DFT results

Task: estimate the PBEsol result for Be2CuScTe4 (space group I-42m).
Answer: hole mass (harmonic mean over directions) 0.667 m_e, shear modulus (Hill average) 16.32 GPa, Young's modulus (Hill average) 44.49 GPa, elastic constant C11 66.10 GPa and elastic constant C12 41.54 GPa

Task: estimate the PBEsol result for Ag2GeTe3 (space group Cmc21).
Answer: bulk modulus 48 GPa

Task: estimate the PBEsol+DMFT result for CoPt8 (space group I4/mmm) (ε_biax = +1.5% in the (001) plane).
Answer: largest lasting moment of a d shell in the paramagnet 1.826 μB and largest instantaneous moment of a d shell 2.021 μB

Task: estimate the HSE06 result for Hf2ZrVN4 (space group Pmmm).
Answer: formation energy -1.71 eV per atom